Calculated properties

DFT (r2SCAN) run on O vacancy in the interfacial region of orthorhombic Hf0.5Zr0.5O2(100) on amorphous SiO2, 3.3 Å into the amorphous SiO2 from interface 2, at a site bonded to 2 Si (remark: one site in one model; a metastable level in HSE06; the same calculation in HSE06 missed its lab check) finished: transition level above valence band of orthorhombic Hf0.5Zr0.5O2 (+2/+1) = 1.22 eV, transition level above valence band of orthorhombic Hf0.5Zr0.5O2 (+1/0) = 0.11 eV